Simulation summary

According to DFT-PBEsol, the (311) surface of MgSc2O4 in Fd-3m has a surface energy of 1.52 J/m^2.

At the r2SCAN+rVV10 level, KGaAl₄O₂N₄ in I-4m2, tetragonal shows an average volume per atom of 11.4 A^3/atom.

According to DFT-r2SCAN, CaCd₃S₄ in Pm-3m, cubic has a formation energy of -1.14 eV per atom.

According to DFT-r2SCAN, an AgSbSiO₅(010) slab in Pnna, orthorhombic has a surface energy of 1.26 J/m^2.

At the DFT-r2SCAN level, the (230) surface of Hf2ZrGe3 in Pnma shows a WF of 4.16 eV.

At the r2SCAN, against HSE06's band edges level, Au in an interstitial position (Auᵢ) in ZnGaAlO₄ in Imma, orthorhombic shows a deepest defect energy level (above the VBM or below the CBM, whichever is closer) of 1.18 eV.

At the r2SCAN+rVV10 level, ordered BeSn₀.₅Si₀.₅P₂ in Pmn2₁, orthorhombic shows an average volume per atom of 18.1 A^3/atom.

At the DFT-r2SCAN level, ThCo₃ in P6₃/mmc, hexagonal shows a magnetic moment per atom of 0.67 μB/atom.